Na₂HgSiSe₄ (I4̄) by r2SCANh → electronic permittivity 4.96, lowest optical vibration at Γ 33 cm⁻¹, highest vibration at Γ, with the longitudinal shift 444 cm⁻¹